clean (111) surface of copper, reaction Ru(tmm)(CO)3 → Ru(tmm)(CO)2* + CO* (Ru(tmm)(CO)3 = tricarbonyl(trimethylenemethane)ruthenium) at a full inhibitor layer of pyridine (bound by pyridine → C5H4N* + ½ H2; 4.7 per nm²), 1.48 nm² cell; optB88-vdW//r2SCAN+rVV10 (remark: not checked against measurements; a surface atom is drawn up, over an unknown barrier); ΔEr for forming the adsorbed products from the non-interacting reactants: 1.33 eV